{"compound": "PdSiTe4", "space_group": "C2/m", "method": "r2SCAN+rVV10", "normalized first moment of the occupied Te 5p projected density of states about E_F [eV]": -3.19}
{"compound": "Y2Mn2Ge2C", "space_group": "C2/m", "method": "DFT-r2SCAN", "normalized first moment of the occupied Ge 4p projected density of states about E_F [eV]": -3.12, "carbon 2p occupation number per atom": 3.4, "normalized first moment of the occupied C 2p projected density of states about E_F [eV]": -3.26}
{"compound": "Na3SrEu2Sb3", "space_group": "Amm2", "method": "r2SCAN+rVV10", "normalized first moment of the occupied Sb 5p projected density of states about E_F [eV]": -2.25}
{"compound": "Tl3VSb3Se8", "space_group": "R-3m", "method": "r2SCAN+rVV10", "normalized first moment of the occupied Sb 5s projected density of states about E_F [eV]": -8.73, "antimony 5p occupation number per atom": 2.4, "selenium 4p occupation number per atom": 4.5, "normalized first moment of the occupied Se 4p projected density of states about E_F [eV]": -2.96}
{"compound": "Ag2GaGeSe4", "space_group": "I-4", "method": "r2SCAN+rVV10", "normalized first moment of the occupied Ge 4s projected density of states about E_F [eV]": -8.54, "germanium 4p occupation number per atom": 2.0, "selenium 4p occupation number per atom": 4.6, "normalized first moment of the occupied Se 4p projected density of states about E_F [eV]": -3.93}
{"compound": "LaNi2As2", "space_group": "P4/nmm", "method": "DFT-r2SCAN", "normalized first moment of the occupied As 4s projected density of states about E_F [eV]": -11.64, "arsenic 4p occupation number per atom": 3.6, "normalized first moment of the occupied As 4p projected density of states about E_F [eV]": -4.05}
{"compound": "Nb2MoSe2S4", "space_group": "Cm", "method": "r2SCAN+rVV10", "normalized first moment of the occupied S 3p projected density of states about E_F [eV]": -3.16}
{"compound": "La4Bi2PTe", "space_group": "P2/m", "method": "r2SCAN+rVV10", "normalized first moment of the occupied Bi 6p projected density of states about E_F [eV]": -2.05, "phosphorus 3p occupation number per atom": 3.9, "normalized first moment of the occupied P 3p projected density of states about E_F [eV]": -2.55, "tellurium 5s occupation number per atom": 1.6, "normalized first moment of the occupied Te 5s projected density of states about E_F [eV]": -12.06, "tellurium 5p occupation number per atom": 4.4}
{"compound": "Y4BiP2", "space_group": "Cmcm", "method": "r2SCAN+rVV10", "normalized first moment of the occupied P 3p projected density of states about E_F [eV]": -3.21}
{"compound": "Y4Bi2SbAs", "space_group": "P2/m", "method": "r2SCAN+rVV10", "normalized first moment of the occupied As 4p projected density of states about E_F [eV]": -2.63}
{"compound": "Cu2SbSe4", "space_group": "P-42m", "method": "DFT-r2SCAN", "normalized first moment of the occupied Se 4p projected density of states about E_F [eV]": -2.98}
{"compound": "Eu2Co2GeC", "space_group": "Immm", "method": "DFT-r2SCAN", "normalized first moment of the occupied Ge 4s projected density of states about E_F [eV]": -9.02, "germanium 4p occupation number per atom": 3.1, "normalized first moment of the occupied Ge 4p projected density of states about E_F [eV]": -2.89, "carbon 2p occupation number per atom": 3.2, "normalized first moment of the occupied C 2p projected density of states about E_F [eV]": -3.45}